DFT results

We ran r2SCAN with HSE06 band edges on amorphous SiO2 with a BeIr overlayer (remark: a learned potential made the glass; doubtful) and found that its hole Schottky barrier is 4.92 eV.
We ran r2SCAN with HSE06 band edges on amorphous SiO2 with a Cr overlayer (remark: a learned potential made the glass; doubtful) and found that its hole Schottky barrier is 5.18 eV.
When amorphous HfO2 with a SnSr overlayer is calculated with r2SCAN with HSE06 band edges (remark: a learned potential made the glass; doubtful), the hole Schottky barrier is 4.64 eV.
We ran r2SCAN with HSE06 band edges on amorphous HfO2 with a Bi3Ru overlayer (remark: a learned potential made the glass; doubtful) and found that its hole Schottky barrier is 3.59 eV.
We ran r2SCAN with HSE06 band edges on amorphous HfO2 with an AgY overlayer (remark: a learned potential made the glass; doubtful) and found that its hole Schottky barrier is 4.52 eV.
We ran r2SCAN+rVV10 with HSE06 band edges on monolayer Bi2Se3 on a Td-WTe2 electrode (remark: this method failed a lab check: a barrier's change between two contacts, against spectra) and found that its hole Schottky barrier is 1.40 eV.
We ran r2SCAN+rVV10 with HSE06 band edges on fcc Au(100) on cubic CsPbCl3(100) (remark: this method failed a lab check: a barrier's change between two metals on one substrate) and found that its hole Schottky barrier is 0.346 eV.
When amorphous ZrO2 with a Pt3Ti overlayer is calculated with r2SCAN with HSE06 band edges (remark: a learned potential made the glass; doubtful), the hole Schottky barrier is 3.25 eV.
When amorphous Zr0.6Si0.4O2 on 4H-SiC is calculated with r2SCAN with hybrid band edges (remark: a learned potential made the glass), the valence band offset (barrier for holes) is 2.57 eV.
When amorphous ZrO2 with a Zr3In overlayer is calculated with r2SCAN with HSE06 band edges (remark: a learned potential made the glass; doubtful), the hole Schottky barrier is 4.20 eV.
We ran r2SCAN with HSE06 band edges on amorphous Al2O3 with an AlTc overlayer (remark: a learned potential made the glass; doubtful) and found that its hole Schottky barrier is 4.41 eV.
When amorphous SiO2 with a V3Ta overlayer is calculated with r2SCAN with HSE06 band edges (remark: a learned potential made the glass; doubtful), the hole Schottky barrier is 5.39 eV.
We ran r2SCAN+rVV10 with HSE06 band edges on hexagonal YB2(10-11) on cubic PbSe(100) (remark: this method failed a lab check: a barrier's change between two metals on one substrate) and found that its hole Schottky barrier is 0.670 eV.
When Pm-3m PrMg(100) on Fm-3m PbSe(100) is calculated with r2SCAN+rVV10 with HSE06 band edges (remark: this method failed a lab check: a barrier's change between two metals on one substrate; 4f levels left out), the hole Schottky barrier is 0.474 eV.
When monolayer BiOCl on an In(001) electrode is calculated with r2SCAN+rVV10 with HSE06 band edges (remark: this method failed a lab check: a barrier's change between two contacts, against spectra), the hole Schottky barrier is 3.81 eV.
We ran r2SCAN with HSE06 band edges on amorphous SiO2 with a Co3Ti overlayer (remark: a learned potential made the glass; doubtful) and found that its hole Schottky barrier is 5.14 eV.
We ran r2SCAN with HSE06 band edges on amorphous SiO2 with an Ir3Ni overlayer (remark: a learned potential made the glass; doubtful) and found that its hole Schottky barrier is 4.58 eV.
We ran r2SCAN with HSE06 band edges on amorphous Al2O3 with a PtSc overlayer (remark: a learned potential made the glass; doubtful) and found that its hole Schottky barrier is 4.66 eV.
When amorphous ZrO2 with a GaMo overlayer is calculated with r2SCAN with HSE06 band edges (remark: a learned potential made the glass; doubtful), the hole Schottky barrier is 3.94 eV.
We ran r2SCAN with HSE06 band edges on amorphous HfSiO4 with a CoPt overlayer (remark: a learned potential made the glass; doubtful) and found that its hole Schottky barrier is 3.88 eV.
When amorphous Al2O3 with a Ta3Os overlayer is calculated with r2SCAN with HSE06 band edges (remark: a learned potential made the glass; doubtful), the hole Schottky barrier is 4.44 eV.
When amorphous ZrO2 with a TaTc overlayer is calculated with r2SCAN with HSE06 band edges (remark: a learned potential made the glass; doubtful), the hole Schottky barrier is 3.90 eV.
When Fe3Ti on amorphous Al2O3 is calculated with r2SCAN with HSE06 band edges (remark: a learned potential made the glass; doubtful), the hole Schottky barrier is 4.26 eV.
We ran r2SCAN with HSE06 band edges on amorphous ZrO2 with a Ni3Ca overlayer (remark: a learned potential made the glass; doubtful) and found that its hole Schottky barrier is 4.27 eV.
We ran r2SCAN+rVV10 with HSE06 band edges on hexagonal Hf(10-11) on tetragonal Pb2ZrTiO6(100) [perovskite (110)] (remark: this method failed a lab check: a barrier's change between two metals on one substrate) and found that its hole Schottky barrier is 2.94 eV.
When an amorphous Al0.7P0.3O1.8/GaN stack is calculated with r2SCAN with hybrid band edges (remark: a learned potential made the glass), the valence band offset (barrier for holes) is 2.12 eV.
When AlY on amorphous ZrO2 is calculated with r2SCAN with HSE06 band edges (remark: a learned potential made the glass; doubtful), the hole Schottky barrier is 4.34 eV.
When P6322 Ni3N(0001) on Pm-3m CsPbCl3(100) is calculated with r2SCAN+rVV10 with HSE06 band edges (remark: this method failed a lab check: a barrier's change between two metals on one substrate), the hole Schottky barrier is 0.777 eV.
When D03 Fe3Al(111) on rhombohedral Ge4As2Te7(0001) is calculated with r2SCAN+rVV10 with HSE06 band edges (remark: this method failed a lab check: a barrier's change between two metals on one substrate), the hole Schottky barrier is 0.0799 eV.
When amorphous SiO2 with a Mg3Al overlayer is calculated with r2SCAN with HSE06 band edges (remark: a learned potential made the glass; doubtful), the hole Schottky barrier is 5.84 eV.
When amorphous Al2O3 with a NiTc overlayer is calculated with r2SCAN with HSE06 band edges (remark: a learned potential made the glass; doubtful), the hole Schottky barrier is 4.03 eV.
We ran r2SCAN with HSE06 band edges on amorphous ZrO2 with an AgNb overlayer (remark: a learned potential made the glass; doubtful) and found that its hole Schottky barrier is 3.98 eV.